Compound & Symmetry & System & Theory & Nearest-neighbor Y-Te distance (charge state 0) [Å] & Distance of the Y atom from the lattice site, charge 0 [Å] \\
\hline
BiSbTe$_3$ & P2/m, No. 10 & yttrium atom occupying an antimony lattice site, alloy with an ordered atomic arrangement & DD-RSH-CAM & 3.09 & 0.12 \\